First-principles data

an O vacancy with added H near the interface of orthorhombic Hf0.5Zr0.5O2(100) on amorphous SiO2, 3.0 Å into the orthorhombic Hf0.5Zr0.5O2 from interface 1
functional: DFT-r2SCAN
remark: one site in one model; the passivant doesn't stay bonded at the defect; its depth differs with its charge; this method missed its lab check
bond length O-H (q = +3): 0.973 Å
harmonic O-H stretching-mode wavenumber (q = +3): 3613 cm⁻¹
anharmonic O-H stretch vibration wavenumber, q = +3: 3410 cm⁻¹
harmonic ω(O-D) at charge state +3: 2631 cm⁻¹
anharmonic O-D LVM wavenumber, q = +3: 2522 cm⁻¹